Calculations on the band of the Si-O stretch of OH bonded to Si (the higher in wavenumber of 2 such; one mode per cell) at the reacting site after the step Mg-O-H* + Hf(NMe2)4 → Mg-O-Hf(NMe2)3* + HNMe2 (earlier: MgCp2 binds at O-H and loses Cp as CpH, then H2O replaces the grafted group's Cp with OH, releasing CpH) on α-cristobalite SiO2(101) with a single-silanol density of 4.9 nm⁻² (1.6 nm² supercell) with r2SCAN+rVV10 (remark: not checked against measurements; the product may have lower forms) yield an integrated IR absorption intensity per cell, polarised along the surface normal of 59 km/mol.
With PBEsol, we obtain for the band of the Ga-O stretch of OH bonded to Ga (one mode per cell) at the reacting site before the step O-H* + O-SiH3* → (O)2SiH2* + H2 (earlier: SiH3(NiPr2) binds at O-H and loses NiPr2 as HNiPr2) on amorphous InGaZnO4 with 6.9 OH per nm² (1.2 nm² cell) (remark: not checked against measurements; one small patch, and a learned potential made the glass) an integrated IR absorption intensity per cell, polarised along the surface normal of 10 km/mol.
With r2SCAN+rVV10, we obtain for the band of the Si-O stretch of O bonded to Hf and Si (mixed with the symmetric N-C stretch of CH3 bonded to N; Hf-O stretch of O bonded to Hf and Si; one mode per cell) at the reacting site after the step O-H* + Hf(NMe2)4 → O-Hf(NMe2)3* + HNMe2 on Si0.5Ge0.5(100) with each dimer bearing OH at its Si end and H at its Ge end, on alternating sides from dimer to dimer along the row (1.2 nm² supercell) (remark: not checked against measurements; one random arrangement of the alloy; the product may have lower forms) an integrated IR absorption intensity per cell, polarised along the surface normal of 150 km/mol.
With rev-vdW-DF2, we obtain for the band of the symmetric C-H stretch of CH2 bonded to two C (one mode per cell) at the reacting site after the step N-H* + Ru(EtCp)(dmpd) → N-Ru(EtCp)* + Hdmpd (dmpd = 2,4-dimethylpentadienyl) on β-Si3N4(0001) with 6.0 NH2 and 6.0 NH per nm² (1.5 nm² cell) (remark: not checked against measurements; the product may have lower forms) an integrated IR absorption intensity per cell, polarised along the surface normal of 19 km/mol.
Calculations on the band of the Si-N stretch of NH2 bonded to Hf and Si (one mode per cell) at the reacting site after the step N-H* + Hf(NEtMe)4 → N-Hf(NEtMe)3* + HNEtMe on NH2/H-terminated Si(100)-(2×1) (one of each per dimer, all NH2 on the same side of the dimer row) (1.2 nm² supercell) with PBEsol (remark: not checked against measurements; the product may have lower forms; rough, from few k-points) yield an IR intensity per cell summed over both in-plane directions of 63 km/mol.
With rev-vdW-DF2, we obtain for the band of the Hf-N stretch of N bonded to two C and Hf (mixed with the rock of CH3 bonded to N; symmetric N-C stretch of CH3 bonded to N; 2 modes per cell) at the reacting site after the step S-H* + Hf(NMe2)4 → S-Hf(NMe2)3* + HNMe2 on Ge(100)-(2×1), with one SH and one H on each dimer, and every SH on the same side of the row (1.3 nm² cell) (remark: not checked against measurements; the product may have lower forms) an integrated IR absorption intensity per cell, polarised along the surface normal of 4.2 km/mol.
Calculations on the band of the antisymmetric deformation of CH3 bonded to Si (mixed with the umbrella of CH3 bonded to N; 7 modes per cell) at the reacting site before the step SiMe3* → SiMe2* + Me* (earlier: SiMe3(NMe2) dissociates at its bond to NMe2) on Al(111) (clean) (1.1 nm² supercell) with r2SCAN+rVV10 (remark: not checked against measurements) yield an integrated IR absorption intensity per cell, polarised along the surface normal of 2.3 km/mol.
Calculations on the band of the umbrella of CH3 bonded to In (2 modes per cell) at the reacting site after the step O-H* + InMe3 → O-InMe2* + CH4 on hydroxylated monoclinic HfO2(-111) slab carrying 2.3 bridging and 2.3 terminal OH groups per square nanometer (1.3 nm² supercell) with r2SCAN+rVV10 (remark: not checked against measurements; noisy force constants; the product may have lower forms) yield an integrated IR absorption intensity per cell, polarised along the surface normal of 1.6 km/mol.